At the LDA level, Mg2BaP2O8 in R-3, #148 (remark: doubtful: it includes the strain energy of another functional's geometry) shows an E_f of -3.11 eV per atom.